Relaxed structures from a DFT study of C on O's site next to Y on Zr's site in ZrO2 (P21/c)

They can include metastable forms and reference structures, such as a clean host or a free molecule. Learned potentials proposed many of the starting structures, and made any amorphous part.

A periodic cell (CO95YZr47, charge +3), relaxed in HSE06:
144
Lattice="-4.2653 -10.3944 -5.2491 4.2653 -10.3944 5.2491 -11.1837 5.1972 5.2491" pbc="T T T"
Zr -3.348 -10.151 -3.707
O -4.939 -9.058 -2.739
O -4.489 -11.737 -2.481
O -4.468 -6.513 -2.522
O -2.6 -14.688 -1.854
O -7.726 -9.475 -1.909
O -2.588 -9.446 -1.853
Zr -6.044 -10.608 -1.538
Zr -6.103 -5.469 -1.544
Zr -3.8 -13.209 -1.08
Zr -8.972 -8.033 -1.107
Zr -3.826 -7.995 -1.106
O -2.086 -17.327 -0.813
O -7.26 -12.06 -0.789
O -2.11 -12.083 -0.763
O -12.45 -6.855 -0.767
O -7.302 -6.877 -0.758
O -2.172 -6.732 -0.756
O -5.367 -14.33 -0.118
O -0.222 -14.288 -0.121
O -10.536 -9.126 -0.111
O -5.379 -9.134 -0.142
O -0.288 -9.079 -0.128
O -5.487 -3.969 -0.084
O -10.532 -3.923 -0.122
O -0.252 -3.937 -0.141
O -0.108 -19.397 -0.031
O -4.922 -11.662 0.122
O -10.094 -6.475 0.123
O -4.95 -6.464 0.11
O -3.058 -3.51 0.64
O -8.163 -8.76 0.712
O -3.029 -13.916 0.785
O -3.061 -8.664 0.761
O -13.263 -3.512 0.778
O -8.206 -3.534 0.781
Zr -1.343 -17.977 1.093
Zr -6.495 -12.767 1.095
Zr -1.369 -12.778 1.1
Zr -11.651 -7.578 1.107
Zr -6.511 -7.589 1.098
Zr -1.406 -7.497 1.085
Zr -11.617 -2.38 1.111
Zr -1.295 -2.452 1.171
Zr -6.558 -2.405 1.162
Zr 0.891 -15.413 1.435
Zr -4.27 -15.377 1.526
Zr -9.397 -10.159 1.529
Zr -4.259 -10.168 1.496
Zr 0.652 -10.063 1.483
Zr -9.41 -5.004 1.532
Zr -4.274 -4.984 1.543
Zr 0.927 -4.992 1.528
Zr -4.244 0.22 1.526
O -2.532 -0.945 1.727
O -2.571 -16.525 1.842
O -2.551 -11.278 1.829
O -7.725 -11.331 1.88
O -7.765 -6.213 1.948
O -12.87 -6.118 1.866
O -2.579 -6.073 1.869
O -7.703 -0.927 1.882
O -5.825 -14.255 2.504
O -10.97 -9.056 2.511
O -5.81 -9.049 2.491
O -0.786 -9.01 2.476
O -10.952 -3.885 2.515
O -5.829 -3.874 2.523
O -0.663 -3.864 2.506
O -5.819 1.326 2.506
O -0.607 -14.292 2.556
O -5.368 -16.923 2.746
O -5.364 -11.717 2.74
O -5.365 -6.51 2.731
O -0.226 -6.515 2.736
O -10.505 -11.689 2.752
O -0.254 -11.722 2.756
O -10.53 -6.527 2.763
O -10.484 -1.378 2.758
O -5.364 -1.331 2.752
C 2.446 -13.046 3.013
O 1.877 -14.214 3.207
O 1.535 -9.573 3.277
O -8.561 -9.361 3.332
O -8.629 -14.677 3.394
O -3.48 -14.676 3.387
O -3.506 -9.491 3.394
O -8.597 -4.274 3.37
O -3.454 -4.24 3.358
O -8.606 0.92 3.416
Zr -6.933 -15.805 3.727
Zr -12.085 -10.606 3.707
Zr -6.917 -10.597 3.696
Zr -1.859 -10.592 3.734
Zr -12.103 -5.417 3.71
Zr -1.783 -5.411 3.741
Zr -11.943 -0.293 3.733
Zr -6.94 -5.427 3.756
Zr -6.923 -0.219 3.753
O 2.199 -12.276 4.016
Zr -9.762 -13.161 4.144
Zr -4.705 -13.217 4.142
Zr -4.668 -7.983 4.126
Zr 0.456 -8.019 4.137
Zr -9.824 2.394 4.139
Zr 0.139 -13.197 4.244
Zr -9.831 -8.001 4.158
Zr -9.799 -2.872 4.155
Zr -4.684 -2.812 4.15
O -2.986 -12.104 4.483
O -8.147 -11.997 4.525
O -2.981 -6.881 4.466
O -8.148 -1.707 4.485
O -8.261 -6.695 4.775
O -1.098 -9.151 5.128
O -6.243 -9.117 5.123
O -6.251 -3.944 5.128
O -5.776 -6.491 5.323
O -5.786 -11.652 5.37
O -0.679 -11.695 5.384
O -10.961 -11.61 5.351
O -0.646 -6.482 5.368
O -10.975 -6.432 5.41
O -10.938 -1.278 5.358
O -5.811 -1.269 5.378
O -11.035 3.902 5.417
O -9.008 -8.846 5.903
O 1.272 -8.759 5.96
O -3.906 -8.716 6.009
O -9.052 -3.654 6.017
O -3.902 -3.524 6.001
O -9.093 1.694 6.014
Zr -7.277 -7.727 6.303
Zr -7.358 -2.379 6.341
Zr -2.219 -7.578 6.357
Zr -5.114 -4.989 6.75
Zr -5.071 -10.191 6.762
O -3.437 -6.121 7.098
O -8.592 -0.933 7.09
O -8.599 -11.287 7.18
O -6.637 -3.796 7.721
O -6.629 -9.151 7.759
O -6.329 -6.54 7.872
Y -7.723 -5.192 9.032

A periodic cell (CO95YZr47, charge +2, net moment 1 μB), relaxed in HSE06:
144
Lattice="-4.2653 -10.3944 -5.2491 4.2653 -10.3944 5.2491 -11.1837 5.1972 5.2491" pbc="T T T"
Zr -3.375 -10.169 -3.727
O -4.976 -9.052 -2.74
O -4.601 -11.665 -2.493
O -4.469 -6.53 -2.508
O -7.741 -9.612 -1.933
O -2.577 -14.741 -1.78
O -2.632 -9.5 -1.839
O -2.559 -4.181 -1.846
Zr -6.079 -5.434 -1.554
Zr -5.979 -10.515 -1.415
Zr -3.816 -13.221 -1.094
Zr -8.951 -8.039 -1.118
Zr -3.772 -7.97 -1.092
O -2.04 -17.473 -0.898
O -7.184 -12.102 -0.915
O -2.106 -12.11 -0.812
O -7.231 -6.959 -0.843
O -12.355 -6.936 -0.814
O -2.08 -6.883 -0.777
O -5.461 -3.945 -0.16
O -0.204 -19.518 -0.11
O -5.388 -14.325 -0.105
O -0.219 -14.318 -0.122
O -0.232 -9.16 -0.1
O -10.518 -9.146 -0.115
O -5.34 -9.109 -0.089
O -0.162 -3.994 -0.149
O -10.561 -3.944 -0.108
O -4.906 -11.635 0.144
O -10.041 -6.48 0.11
O -4.928 -6.459 0.114
O -8.162 -8.732 0.729
O -3.169 -3.45 0.716
O -3.088 -13.85 0.8
O -3.018 -8.674 0.805
O -13.353 -3.476 0.81
O -8.236 -3.499 0.791
O -2.575 -0.635 0.843
Zr -1.366 -17.982 1.102
Zr -6.471 -12.767 1.086
Zr -1.365 -12.797 1.075
Zr -11.629 -7.587 1.099
Zr -6.498 -7.564 1.102
Zr -1.305 -7.588 1.121
Y -1.277 -2.509 1.09
Zr -11.637 -2.378 1.117
Zr -6.537 -2.398 1.089
Zr -4.267 -15.368 1.531
Zr 0.903 -15.363 1.521
Zr 0.885 -10.296 1.513
Zr -9.391 -10.185 1.51
Zr -4.227 -10.158 1.549
Zr -9.418 -4.988 1.532
Zr -4.256 -4.978 1.51
Zr 0.945 -5.018 1.545
Zr -4.405 0.282 1.478
O -2.501 -16.409 1.757
O -7.675 -11.287 1.804
O -2.523 -11.263 1.818
O -12.864 -6.093 1.817
O -7.707 -6.104 1.832
O -2.518 -6.065 1.809
O -7.689 -0.9 1.839
O -0.691 -14.283 2.493
O -5.842 -14.238 2.508
O -10.962 -9.08 2.507
O -5.812 -9.042 2.504
O -10.985 -3.87 2.522
O -5.824 -3.85 2.495
O -5.873 1.36 2.531
O -0.504 -9.087 2.561
O -0.586 -3.931 2.58
O -5.357 -16.922 2.73
O -0.243 -11.775 2.711
O -10.481 -11.744 2.73
O -5.359 -11.715 2.746
O -10.532 -6.541 2.738
O -5.367 -6.518 2.735
O -5.336 -1.31 2.711
O -0.217 -6.557 2.757
O -10.513 -1.354 2.761
O -8.664 -14.71 3.417
O -3.529 -14.728 3.415
O -8.613 -9.473 3.376
O -3.479 -9.483 3.423
O -8.655 -4.31 3.433
O -3.481 -4.285 3.378
O -8.635 0.84 3.431
Zr -6.927 -15.807 3.73
Zr -12.056 -10.625 3.72
Zr -6.92 -10.602 3.709
Zr -1.814 -10.633 3.715
Zr -12.101 -5.415 3.707
Zr -6.932 -5.402 3.72
Zr -1.786 -5.403 3.706
Zr -12.066 -0.219 3.714
Zr -6.936 -0.246 3.738
O 1.498 -10.055 3.993
Zr 0.333 -13.258 4.129
Zr -4.723 -13.217 4.147
Zr -9.829 -8.027 4.138
Zr -4.701 -7.993 4.145
Zr -4.67 -2.793 4.116
Zr -9.784 2.342 4.138
Zr -9.804 -13.177 4.167
Zr 0.41 -7.955 4.237
Zr -9.858 -2.84 4.179
O -3.028 -12.113 4.427
O -8.127 -12.078 4.468
O -8.155 -6.861 4.496
O -2.994 -6.89 4.455
O -8.138 -1.748 4.479
C 1.696 -11.211 4.744
O -6.263 -9.124 5.118
O -1.187 -9.121 5.147
O -6.246 -3.926 5.119
O -0.775 -11.646 5.346
O -5.802 -6.451 5.344
O -0.655 -6.46 5.335
O -5.792 -1.274 5.345
O -10.897 3.934 5.253
O -5.809 -11.659 5.375
O -10.971 -11.642 5.364
O -10.953 -6.467 5.363
O -10.931 -1.304 5.393
O -9.063 -8.708 6.009
O -3.916 -3.458 6.003
O -3.959 -8.665 6.062
O -9.079 1.71 6.063
O 1.053 -8.481 6.163
O -9.088 -3.553 6.171
Zr -7.358 -7.596 6.328
Zr -2.263 -7.553 6.349
Zr -7.365 -2.394 6.34
Zr -5.086 -4.959 6.723
Zr -5.131 -10.187 6.768
O -8.586 -11.285 7.1
O -3.398 -6.039 7.057
O -8.533 -0.888 7.072
O -8.574 -6.151 7.23
O -6.687 -9.07 7.74
O -6.696 -3.872 7.747
O -6.148 -6.566 7.926
Zr -7.535 -5.4 8.929

A periodic cell (CO95YZr47, net moment 1 μB), relaxed in HSE06:
144
Lattice="-4.2653 -10.3944 -5.2491 4.2653 -10.3944 5.2491 -11.1837 5.1972 5.2491" pbc="T T T"
Zr -3.346 -10.162 -3.697
O -4.926 -9.048 -2.737
O -4.437 -11.693 -2.467
O -4.499 -6.539 -2.509
O -2.557 -14.672 -1.85
O -7.77 -9.473 -1.837
O -2.585 -9.483 -1.825
O -2.665 -4.409 -1.83
Zr -6.053 -10.603 -1.561
Zr -6.092 -5.444 -1.527
Zr -3.813 -13.212 -1.114
Zr -8.977 -8.021 -1.099
Zr -3.817 -8.014 -1.094
O -2.098 -17.263 -0.772
O -7.251 -12.08 -0.805
O -2.096 -12.092 -0.787
O -12.393 -6.906 -0.799
O -7.285 -6.885 -0.76
O -2.088 -6.926 -0.786
O -0.165 -3.998 -0.162
O -0.186 -19.433 -0.078
O -5.392 -14.318 -0.12
O -0.209 -14.305 -0.12
O -10.535 -9.132 -0.115
O -5.388 -9.13 -0.125
O -0.219 -9.138 -0.091
O -5.522 -3.99 -0.11
O -10.539 -3.93 -0.12
O -4.928 -11.659 0.122
O -10.08 -6.459 0.133
O -4.922 -6.482 0.116
O -3.169 -3.488 0.665
O -3.058 -13.9 0.773
O -8.195 -8.705 0.777
O -3.056 -8.692 0.796
O -13.308 -3.49 0.79
O -8.219 -3.503 0.787
Zr -1.345 -17.951 1.108
Zr -6.486 -12.759 1.089
Zr -1.375 -12.767 1.088
Zr -11.645 -7.576 1.107
Zr -6.496 -7.582 1.101
Zr -1.352 -7.573 1.103
Zr -11.612 -2.383 1.112
Zr -6.498 -2.397 1.097
Y -1.323 -2.428 1.062
Zr -4.272 -15.365 1.52
Zr 0.915 -15.391 1.525
Zr -9.398 -10.161 1.527
Zr -4.266 -10.176 1.514
Zr -9.4 -4.983 1.536
Zr -4.261 -4.966 1.496
Zr 0.919 -4.994 1.527
Zr -4.251 0.217 1.52
Zr 0.848 -10.165 1.579
O -2.575 -16.493 1.842
O -7.703 -11.29 1.849
O -2.588 -11.296 1.833
O -12.826 -6.086 1.845
O -2.536 -6.074 1.815
O -2.552 -0.798 1.795
O -7.731 -6.15 1.899
O -7.699 -0.912 1.85
O -0.71 -14.28 2.481
O -5.84 -14.248 2.501
O -10.96 -9.056 2.507
O -5.827 -9.055 2.507
O -0.661 -9.082 2.503
O -10.96 -3.872 2.523
O -5.822 -3.865 2.507
O -0.615 -3.925 2.549
O -5.843 1.336 2.507
O -5.371 -16.924 2.748
O -10.494 -11.714 2.748
O -5.372 -11.72 2.746
O -0.31 -11.733 2.731
O -0.214 -6.558 2.748
O -5.375 -6.528 2.741
O -5.367 -1.332 2.739
O -10.508 -6.531 2.773
O -10.5 -1.352 2.756
O -8.65 -14.696 3.409
O -3.517 -14.69 3.401
O -3.504 -9.492 3.411
O 1.711 -9.458 3.403
O -8.606 -9.431 3.403
O -8.613 -4.27 3.388
O -3.468 -4.271 3.369
O -8.631 0.9 3.413
Zr -6.937 -15.812 3.728
C 2.206 -12.129 3.657
Zr -12.07 -10.601 3.727
Zr -6.923 -10.594 3.715
Zr -1.82 -10.62 3.736
Zr -12.077 -5.417 3.74
Zr -6.932 -5.408 3.732
Zr -1.769 -5.407 3.711
Zr -12.087 -0.247 3.723
Zr -6.932 -0.221 3.726
Zr 0.328 -13.288 4.068
Zr -4.707 -13.216 4.146
Zr -4.679 -7.998 4.14
Zr -4.678 -2.811 4.129
Zr -9.845 2.386 4.138
Zr -9.788 -13.163 4.161
Zr -9.84 -8 4.183
Zr 0.481 -8.015 4.16
Zr -9.839 -2.841 4.167
O -2.988 -6.892 4.449
O -8.117 -12.068 4.468
O -3.014 -12.094 4.469
O -8.15 -1.701 4.484
O -8.216 -6.754 4.657
O -6.278 -9.098 5.139
O -1.113 -9.129 5.119
O -6.238 -3.933 5.112
O -5.798 -6.469 5.349
O -10.881 4.016 5.312
O -0.676 -11.678 5.352
O -10.941 -11.637 5.368
O -5.798 -11.639 5.37
O -10.955 -6.455 5.406
O -0.662 -6.455 5.367
O -10.943 -1.306 5.388
O -5.806 -1.262 5.367
O -9.04 -8.739 6.03
O -3.933 -8.693 6.032
O 1.21 -8.663 6.039
O -9.013 -3.635 6.027
O -3.915 -3.488 6.014
O -9.083 1.711 6.034
Zr -7.325 -7.638 6.349
Zr -2.217 -7.58 6.342
Zr -7.362 -2.376 6.336
Zr -5.096 -4.975 6.739
Zr -5.113 -10.185 6.783
O -8.56 -11.308 7.077
O -3.413 -6.086 7.071
O -8.576 -0.933 7.098
O -8.822 -6.466 7.558
O -6.69 -9.079 7.749
O -6.668 -3.841 7.712
O -6.225 -6.512 7.916
Zr -7.621 -5.275 9.017

A periodic cell (CO95YZr47, charge +3), relaxed in DD-r2SCAN (20.6% exact exchange):
144
Lattice="-4.2734 -10.3983 -5.2344 4.2734 -10.3983 5.2344 -11.1317 5.1992 5.2344" pbc="T T T"
Zr -3.35 -10.162 -3.699
O -4.938 -9.059 -2.727
O -4.475 -11.741 -2.483
O -4.452 -6.516 -2.517
O -7.72 -9.497 -1.89
O -2.613 -14.717 -1.829
O -2.599 -9.469 -1.83
Zr -6.027 -10.607 -1.535
Zr -6.086 -5.466 -1.539
Zr -3.792 -13.209 -1.081
Zr -8.949 -8.032 -1.106
Zr -3.817 -7.993 -1.102
O -2.061 -17.359 -0.832
O -7.223 -12.084 -0.805
O -2.089 -12.111 -0.781
O -12.394 -6.881 -0.785
O -7.263 -6.901 -0.776
O -2.157 -6.746 -0.764
O -5.356 -14.338 -0.114
O -0.225 -14.297 -0.115
O -10.51 -9.131 -0.106
O -5.365 -9.14 -0.138
O -0.29 -9.085 -0.122
O -5.474 -3.973 -0.079
O -10.506 -3.926 -0.118
O -0.255 -3.941 -0.139
O -0.11 -19.41 -0.026
O -4.896 -11.665 0.114
O -10.052 -6.476 0.116
O -4.926 -6.465 0.107
O -8.144 -8.749 0.719
O -3.054 -3.507 0.653
O -3.032 -13.897 0.801
O -3.059 -8.648 0.778
O -13.233 -3.495 0.792
O -8.192 -3.516 0.794
Zr -1.329 -17.988 1.09
Zr -6.466 -12.777 1.091
Zr -1.355 -12.79 1.097
Zr -11.608 -7.587 1.104
Zr -6.482 -7.6 1.093
Zr -1.391 -7.506 1.084
Zr -11.575 -2.385 1.106
Zr -1.286 -2.456 1.162
Zr -6.533 -2.411 1.162
Zr 0.899 -15.422 1.432
Zr -4.249 -15.389 1.519
Zr -9.361 -10.167 1.523
Zr -4.236 -10.179 1.491
Zr 0.661 -10.077 1.48
Zr -9.376 -5.011 1.526
Zr -4.254 -4.994 1.54
Zr 0.932 -4.998 1.522
Zr -4.226 0.215 1.521
O -2.503 -0.929 1.704
O -2.534 -16.507 1.815
O -2.51 -11.259 1.804
O -12.806 -6.099 1.842
O -7.678 -11.318 1.858
O -7.721 -6.203 1.929
O -2.545 -6.058 1.85
O -7.651 -0.902 1.853
O -5.802 -14.259 2.501
O -10.932 -9.059 2.51
O -5.782 -9.052 2.485
O -0.774 -9.016 2.476
O -10.916 -3.883 2.513
O -5.806 -3.875 2.52
O -0.655 -3.864 2.502
O -5.797 1.328 2.504
O -0.598 -14.299 2.554
O -5.331 -16.932 2.731
O -10.453 -11.695 2.74
O -5.325 -11.725 2.725
O -0.228 -11.735 2.744
O -10.479 -6.53 2.75
O -5.331 -6.516 2.721
O -0.203 -6.522 2.722
O -10.431 -1.377 2.742
O -5.327 -1.335 2.741
C 2.452 -13.049 3.02
O 1.889 -14.22 3.205
O 1.534 -9.599 3.282
O -8.526 -9.371 3.33
O -8.604 -14.704 3.403
O -3.471 -14.705 3.395
O -3.497 -9.524 3.408
O -8.568 -4.29 3.37
O -3.443 -4.264 3.369
O -8.582 0.896 3.426
Zr -6.893 -15.806 3.715
Zr -12.032 -10.607 3.697
Zr -6.877 -10.596 3.684
Zr -1.831 -10.594 3.726
Zr -12.049 -5.415 3.701
Zr -6.901 -5.423 3.745
Zr -1.757 -5.409 3.73
Zr -11.89 -0.288 3.72
Zr -6.885 -0.214 3.742
O 2.219 -12.294 4.035
Zr -9.72 -13.163 4.131
Zr -4.672 -13.218 4.128
Zr -9.786 -7.999 4.146
Zr -4.633 -7.984 4.112
Zr 0.474 -8.018 4.124
Zr -9.754 -2.868 4.141
Zr -4.652 -2.808 4.139
Zr -9.777 2.401 4.127
Zr 0.156 -13.202 4.235
O -2.935 -12.137 4.447
O -2.934 -6.907 4.434
O -8.092 -12.016 4.497
O -8.088 -1.728 4.454
O -8.215 -6.695 4.761
O -1.079 -9.155 5.118
O -6.207 -9.122 5.109
O -6.216 -3.948 5.118
O -5.737 -11.654 5.347
O -10.898 -11.615 5.332
O -5.731 -6.492 5.305
O -0.611 -6.483 5.346
O -10.874 -1.279 5.337
O -0.651 -11.696 5.368
O -10.916 -6.436 5.388
O -5.763 -1.268 5.358
O -10.964 3.9 5.394
O -8.961 -8.839 5.891
O -3.885 -8.695 6.012
O 1.28 -8.743 5.959
O -9.006 -3.645 6.012
O -3.879 -3.504 6.003
O -9.055 1.715 6.016
Zr -7.228 -7.728 6.285
Zr -2.182 -7.586 6.339
Zr -7.307 -2.386 6.323
Zr -5.03 -10.198 6.741
Zr -5.071 -4.993 6.732
O -3.379 -6.1 7.059
O -8.521 -0.914 7.051
O -8.534 -11.28 7.151
O -6.582 -9.149 7.738
O -6.592 -3.795 7.705
O -6.272 -6.542 7.849
Y -7.668 -5.199 9.012

A periodic cell (CO95YZr47, charge +2, net moment 1 μB), relaxed in DD-r2SCAN (20.6% exact exchange):
144
Lattice="-4.2734 -10.3983 -5.2344 4.2734 -10.3983 5.2344 -11.1317 5.1992 5.2344" pbc="T T T"
Zr -3.382 -10.181 -3.712
O -4.982 -9.056 -2.725
O -4.584 -11.67 -2.488
O -4.461 -6.537 -2.502
O -7.74 -9.63 -1.91
O -2.651 -9.53 -1.808
O -2.572 -4.197 -1.817
O -2.597 -14.774 -1.748
Zr -6.07 -5.435 -1.546
Zr -5.971 -10.521 -1.411
Zr -3.812 -13.223 -1.087
Zr -8.933 -8.038 -1.113
Zr -3.771 -7.972 -1.085
O -2.025 -17.502 -0.91
O -7.153 -12.131 -0.932
O -7.198 -6.988 -0.858
O -2.087 -12.143 -0.826
O -12.309 -6.965 -0.829
O -2.064 -6.91 -0.79
O -0.211 -19.529 -0.101
O -5.382 -14.337 -0.095
O -0.229 -14.329 -0.11
O -10.499 -9.153 -0.105
O -0.24 -9.166 -0.089
O -5.335 -9.119 -0.081
O -10.54 -3.951 -0.098
O -5.455 -3.953 -0.148
O -0.172 -3.999 -0.138
O -4.887 -11.642 0.139
O -10.008 -6.483 0.108
O -4.909 -6.462 0.111
O -8.156 -8.715 0.749
O -3.181 -3.427 0.742
O -3.097 -13.831 0.826
O -3.029 -8.653 0.829
O -13.33 -3.456 0.832
O -8.23 -3.478 0.812
O -2.552 -0.623 0.854
Zr -1.36 -17.997 1.102
Zr -6.448 -12.78 1.088
Zr -1.358 -12.809 1.079
Zr -11.593 -7.598 1.101
Zr -6.475 -7.575 1.102
Zr -1.299 -7.598 1.123
Y -1.276 -2.512 1.101
Zr -11.6 -2.386 1.118
Zr -6.516 -2.405 1.092
Zr -4.252 -15.383 1.529
Zr 0.902 -15.376 1.521
Zr 0.884 -10.302 1.514
Zr -9.363 -10.196 1.51
Zr -4.213 -10.17 1.547
Zr -9.389 -4.997 1.53
Zr -4.241 -4.988 1.511
Zr 0.941 -5.026 1.544
Zr -4.389 0.274 1.48
O -2.474 -16.398 1.735
O -7.631 -11.27 1.782
O -2.489 -11.241 1.793
O -12.803 -6.073 1.796
O -7.664 -6.086 1.81
O -2.487 -6.043 1.787
O -7.646 -0.877 1.816
O -0.689 -14.288 2.498
O -5.825 -14.244 2.51
O -10.932 -9.083 2.51
O -5.796 -9.046 2.505
O -10.953 -3.871 2.525
O -5.808 -3.852 2.497
O -5.854 1.358 2.533
O -0.508 -9.095 2.563
O -0.583 -3.933 2.584
O -5.328 -16.934 2.72
O -10.437 -11.752 2.722
O -0.227 -11.784 2.707
O -5.328 -11.725 2.735
O -0.2 -6.565 2.748
O -10.486 -6.547 2.729
O -5.337 -6.525 2.725
O -5.311 -1.315 2.704
O -10.467 -1.357 2.75
O -3.526 -14.763 3.429
O -8.645 -14.743 3.431
O -8.594 -9.501 3.389
O -3.48 -9.518 3.44
O -8.634 -4.335 3.444
O -3.481 -4.319 3.398
O -8.62 0.814 3.447
Zr -6.895 -15.811 3.724
Zr -12.011 -10.627 3.716
Zr -6.886 -10.603 3.702
Zr -1.795 -10.632 3.71
Zr -12.053 -5.415 3.703
Zr -6.899 -5.401 3.713
Zr -1.767 -5.404 3.703
Zr -12.018 -0.217 3.709
Zr -6.905 -0.243 3.733
O 1.5 -10.053 3.987
Zr 0.339 -13.26 4.128
Zr -4.696 -13.22 4.138
Zr -9.79 -8.027 4.131
Zr -4.675 -7.995 4.137
Zr -4.644 -2.791 4.107
Zr -9.745 2.346 4.131
Zr -9.764 -13.179 4.159
Zr 0.428 -7.962 4.223
Zr -9.817 -2.838 4.169
O -8.071 -12.108 4.439
O -2.984 -12.148 4.394
O -2.951 -6.924 4.424
O -8.103 -6.884 4.47
O -8.086 -1.772 4.451
C 1.708 -11.213 4.739
O -6.235 -9.132 5.113
O -1.169 -9.128 5.141
O -6.217 -3.932 5.114
O -10.847 3.934 5.24
O -0.751 -11.65 5.334
O -10.915 -11.648 5.347
O -10.897 -6.47 5.348
O -5.761 -6.453 5.328
O -0.628 -6.463 5.32
O -5.752 -1.275 5.33
O -5.766 -11.664 5.357
O -10.875 -1.304 5.377
O -9.032 -8.694 6.013
O -3.901 -3.436 6.01
O -3.945 -8.646 6.071
O -9.052 1.734 6.071
O 1.063 -8.476 6.161
O -9.052 -3.54 6.175
Zr -7.314 -7.605 6.316
Zr -2.233 -7.565 6.336
Zr -7.321 -2.4 6.327
Zr -5.046 -4.966 6.706
Zr -5.095 -10.197 6.752
O -3.343 -6.018 7.017
O -8.468 -0.866 7.036
O -8.521 -11.269 7.066
O -8.518 -6.143 7.206
O -6.648 -9.072 7.729
O -6.651 -3.871 7.732
O -6.098 -6.57 7.904
Zr -7.481 -5.397 8.907

A periodic cell (CO95YZr47, net moment 1 μB), relaxed in DD-r2SCAN (20.6% exact exchange):
144
Lattice="-4.2734 -10.3983 -5.2344 4.2734 -10.3983 5.2344 -11.1317 5.1992 5.2344" pbc="T T T"
Zr -3.352 -10.174 -3.689
O -4.929 -9.051 -2.724
O -4.425 -11.702 -2.467
O -4.488 -6.547 -2.511
O -2.573 -14.706 -1.824
O -7.775 -9.511 -1.81
O -2.602 -9.516 -1.799
O -2.686 -4.442 -1.8
Zr -6.039 -10.603 -1.557
Zr -6.077 -5.443 -1.526
Zr -3.806 -13.215 -1.111
Zr -8.957 -8.022 -1.099
Zr -3.809 -8.014 -1.094
O -2.076 -17.299 -0.792
O -7.213 -12.115 -0.83
O -2.073 -12.126 -0.808
O -2.063 -6.96 -0.808
O -12.344 -6.934 -0.819
O -7.246 -6.918 -0.786
O -0.172 -4.004 -0.158
O -0.193 -19.447 -0.073
O -5.384 -14.33 -0.114
O -0.217 -14.316 -0.114
O -10.513 -9.14 -0.111
O -5.379 -9.138 -0.122
O -0.225 -9.146 -0.086
O -5.51 -3.997 -0.107
O -10.516 -3.937 -0.115
O -4.906 -11.663 0.114
O -10.043 -6.463 0.124
O -4.899 -6.483 0.106
O -3.173 -3.463 0.681
O -3.066 -13.88 0.793
O -8.185 -8.686 0.791
O -3.063 -8.669 0.816
O -13.284 -3.47 0.808
O -8.208 -3.483 0.801
Zr -1.336 -17.966 1.104
Zr -6.461 -12.772 1.084
Zr -1.364 -12.779 1.084
Zr -11.606 -7.587 1.103
Zr -6.47 -7.592 1.094
Zr -1.342 -7.584 1.099
Zr -11.573 -2.391 1.109
Zr -6.475 -2.405 1.092
Y -1.312 -2.435 1.067
Zr -4.256 -15.379 1.515
Zr 0.916 -15.404 1.521
Zr -9.365 -10.172 1.52
Zr -4.249 -10.187 1.507
Zr -9.369 -4.991 1.529
Zr -4.242 -4.974 1.488
Zr 0.921 -5.003 1.521
Zr -4.234 0.209 1.513
Zr 0.85 -10.177 1.574
O -2.54 -16.472 1.811
O -7.655 -11.272 1.82
O -2.552 -11.273 1.801
O -12.764 -6.067 1.818
O -2.501 -6.05 1.783
O -7.652 -0.89 1.821
O -2.515 -0.771 1.763
O -7.684 -6.132 1.868
O -5.822 -14.253 2.499
O -0.704 -14.283 2.48
O -10.926 -9.061 2.505
O -5.808 -9.057 2.502
O -0.656 -9.085 2.502
O -10.927 -3.874 2.521
O -5.802 -3.866 2.502
O -0.608 -3.927 2.548
O -5.823 1.337 2.504
O -5.337 -16.935 2.732
O -10.444 -11.724 2.732
O -5.338 -11.729 2.73
O -0.292 -11.74 2.718
O -0.195 -6.564 2.733
O -5.34 -6.534 2.725
O -10.451 -1.356 2.74
O -5.333 -1.337 2.723
O -10.46 -6.538 2.757
O -8.629 -14.728 3.419
O -3.513 -14.725 3.411
O -8.582 -9.458 3.409
O -3.502 -9.526 3.423
O 1.703 -9.489 3.418
O -8.589 -4.293 3.391
O -3.462 -4.301 3.379
O -8.609 0.876 3.42
C 2.234 -12.162 3.613
Zr -6.902 -15.815 3.716
Zr -12.018 -10.605 3.716
Zr -6.886 -10.596 3.704
Zr -1.799 -10.621 3.724
Zr -12.027 -5.417 3.728
Zr -6.895 -5.407 3.717
Zr -1.748 -5.407 3.7
Zr -12.038 -0.243 3.712
Zr -6.896 -0.217 3.713
Zr 0.344 -13.286 4.057
Zr -9.747 -13.167 4.147
Zr -4.679 -13.219 4.132
Zr -4.651 -7.999 4.126
Zr 0.492 -8.013 4.15
Zr -4.65 -2.809 4.115
Zr -9.803 2.39 4.124
Zr -9.799 -8.002 4.17
Zr -9.796 -2.839 4.152
O -8.058 -12.099 4.433
O -2.968 -12.128 4.43
O -2.943 -6.924 4.412
O -8.093 -1.725 4.451
O -8.162 -6.777 4.622
O -6.245 -9.109 5.125
O -1.099 -9.137 5.11
O -6.207 -3.939 5.101
O -0.646 -11.682 5.328
O -10.881 -11.643 5.345
O -5.753 -11.646 5.347
O -5.755 -6.471 5.327
O -0.633 -6.457 5.344
O -5.759 -1.263 5.343
O -10.826 4.015 5.292
O -10.896 -6.457 5.384
O -10.882 -1.307 5.366
O -9.006 -8.727 6.03
O -3.916 -8.673 6.035
O 1.207 -8.638 6.047
O -8.973 -3.625 6.025
O -3.899 -3.466 6.016
O -9.052 1.733 6.036
Zr -7.282 -7.644 6.334
Zr -2.185 -7.591 6.323
Zr -7.312 -2.384 6.315
Zr -5.056 -4.984 6.719
Zr -5.075 -10.195 6.761
O -8.491 -11.289 7.037
O -3.357 -6.066 7.028
O -8.508 -0.915 7.057
O -8.754 -6.45 7.508
O -6.648 -9.082 7.731
O -6.626 -3.844 7.696
O -6.169 -6.517 7.89
Zr -7.572 -5.276 8.992
